Simulation summary

compound; space group; method; remark; mixing energy relative to Cu and Pt in the Fm-3m structure [meV/atom]
tetragonal CuPt; #123; LAK; doubtful: the cell and its end members may not have kept one structure; -196.8